DFT results

| formula | space group | case | functional | N(E) within ~0.4 eV of EF [states/eV per atom] |
|---|---|---|---|---|
| Ca4GeP | P4/mmm, #123 | - | DFT-r2SCAN | 0.358 |
| Y3NiIn5 | P31m, #157 | neutral missing In atom (12-fold site), 27-site supercell | DFT (LDA) | 0.487 |